First-principles data

(0001) surface of β-Si3N4 with NH2 and NH coverages of 6.0 and 6.0 nm⁻², Hf atom (in C6H18HfN3; bonded to 3 N, and to 2 N of the surface) of the adsorbed product of the step N-Hf(NEtMe)3* + NH3 → N-Hf(NH2)(NEtMe)2* + HNEtMe (earlier: Hf(NEtMe)4 binds at N-H and loses NEtMe as HNEtMe), coverage 0.67 per nm² by r2SCAN on r2SCAN+rVV10 geometries (remark: the product may have lower forms) -> Hf Bader charge (ground state) 2.41 e, Hf Bader charge (core-hole state, incl. hole charge) 2.41 e, increase in the adsorbate's Bader electron population with the core hole (an overestimate of the charge transfer) 0.34
unsupported 8-cation-layer HfO2 (110) slab cleaved from the monoclinic P21/c phase, at -1.5% biaxial strain, bare by r2SCAN+rVV10 (remark: not checked against measurements) -> xx component of the bulk stress tensor at equal strain (x along the 5.17 Å in-plane cell vector, positive for tension) -4.04 GPa, in-plane σ_bulk perpendicular to the 5.17 Å cell edge at the same strain (σ > 0 in tension) -7.30 GPa, absolute value of the bulk shear stress τxy at the film's strain (x along the 5.17 Å lattice vector, z along the film normal) 0.27 GPa, surface stress along the 5.17 Å cell edge (tensile positive) -3.25 N/m, surface stress in the in-plane direction orthogonal to the 5.17 Å edge of the surface cell (positive values tensile) 1.37 N/m, unsigned shear surface stress along the cell's 5.17 Å side 0.42 N/m
gas-phase dissociative electron attachment e⁻ + ZrCl2(OiPr) → ZrCl2 + OiPr⁻ by B2GP-PLYP-D3(BJ)//ωB97X-D3(BJ) (remark: not checked against measurements) -> thermochemical onset at 0 K 3.70 eV
amorphous InZnO_x (In/Zn = 1/3), O atom (bonded to 2 In and 2 Zn; 3.17 Å from the defect) at an O vacancy holding one H (charge -1; as H on metal; the missing O was bonded to 1 In and 3 Zn; nearest metals Zn at 1.5 Å, Zn at 2.0 Å, Zn at 2.1 Å, In at 2.1 Å and In at 3.5 Å) by DFT-r2SCAN (remark: not checked against measurements; a learned potential made the glass; it may ionize in a larger cell; metals trap two of the electrons, and in HSE06 such forms are almost never as stable as charge +1; without the cell's charged background, about 0.2 eV higher per unit of positive charge; with the core hole its sign may differ) -> initial-state oxygen 1s core-electron binding energy minus its mean value in the film without defects 0.13 eV, O 1s binding energy shift in the initial-state approximation, relative to the same atom without the defect 0.15 eV
amorphous InGaZnO_x (In/Ga/Zn molar ratio 5/1/3), Zn atom (neighbours O at 1.83, 1.84 and 2.04 Å; nearest metal In at 2.90 Å; 2.4 Å from the defect) at an O vacancy (charge +2; the missing O was bonded to 1 Ga and 2 Zn; nearest metals Zn at 2.4 Å, Zn at 2.5 Å, Ga at 2.7 Å, In at 2.9 Å and Ga at 3.4 Å) by r2SCAN ΔSCF (remark: not checked against measurements; a learned potential made the glass; without the cell's charged background, about 0.2 eV higher per unit of positive charge) -> Zn 2p chemical shift in binding energy, referenced to the average of all Zn sites in the defect-free film 0.88 eV
Al replacing Sc at the coincidence heterointerface of Al3Sc(111) and the Ti-terminated (111) face of TiN, one antisite atom per 0.87 nm², matched at 1:4 surface cells, rotated by 0°, TiN strained by -3.4% and -3.4% by DFT-r2SCAN (remark: not checked against measurements; an idealized interface, with no sites tried inside the TiN) -> minimum segregation energy over all sites, relative to a substitutional site in bulk Al3Sc (negative if bound) -1.59 eV
amorphous SiO2 with 4.1 OH per nm², MoCl5 adsorbed on a full inhibitor layer of ethanol (bound by EtOH + OH* → C2H5O* + H2O; 3.4 per nm²), less one molecule per cell,, 1.45 nm² cell by transition-state theory on r2SCAN+rVV10 (remark: not checked against measurements; one patch of a glass that a learned potential made; the slab has a lower form; with estimated vibrations) -> Arrhenius E_des for intact molecular desorption at 400 °C 1.02 eV, log10 of the pre-exponential factor for molecular desorption in s⁻¹ at 400 °C 17.6, log10[k_des,mol (s⁻¹)] at 250 °C 7.7, log10[k_des,mol (s⁻¹)] at 400 °C 9.9, log10[k_des,mol (s⁻¹)] at 550 °C 11.3
gas-phase dissociation VMe4 → VMe3 + CH3 by ωB97M-V//ωB97X-D3(BJ) (remark: not checked against measurements) -> energy required to break the bond at T = 0 K 2.14 eV
amorphous InGaZnO_x (In/Ga/Zn molar ratio 1/3/2), In atom (bonded to 5 O; 3.19 Å from the defect) at interstitial H (charge -1; as a hydroxyl; nearest metals Ga at 2.4 Å, Zn at 2.7 Å, Ga at 2.9 Å, In at 3.1 Å and In at 3.2 Å) by DFT-r2SCAN (remark: such values missed their lab check, which had only other elements; a learned potential made the glass; metals trap two of the electrons, and in HSE06 such forms are almost never as stable as charge +1; includes a lasting rearrangement of the glass) -> ¹¹⁵In NQCC (C_Q) -118 MHz, asymmetry parameter η of the electric field gradient tensor 0.83
gaseous GaCl(NMe2), name: chloro(dimethylamido)gallium by r2SCAN-D4//ωB97X-D3(BJ) (remark: not checked against measurements) -> vertical ionisation energy (VIE) 8.25 eV, adiabatic IE 7.33 eV, vertical electron affinity (VEA) 1.63 eV, adiabatic electron affinity (AEA) 2.27 eV, vertical detachment energy (VDE) of the anion 2.79 eV
gas-phase ion-pair formation e⁻ + ZnHMe → ZnH⁺ + CH3⁻ + e⁻ by PBE0-D3(BJ)//ωB97X-D3(BJ) (remark: not checked against measurements) -> thermochemical onset at 0 K 11.02 eV
amorphous phase of Si4O5N2, one NO molecule, at one cell's lowest site, centred 2.89 Å from the nearest atom of the undisturbed glass, closest contact N to O 2.88 Å by rev-vdW-DF2 on r2SCAN+rVV10 geometries (remark: not checked against measurements; a learned potential made the glass; the search can miss sites where the gas takes an electron or reacts) -> dissolution energy (referenced to the free gas, negative if favorable) -0.33 eV